Computed values

We ran PBEsol on r²SCAN geometries on a manganese substitutional on carbon in NbC (Fm-3m) (remark: not checked against measurements; the ideal crystal is unstable in this method) and found that its defect formation energy of dissolved Mn, carbon chemical potential from diamond, Mn from its bulk is 4.29 eV.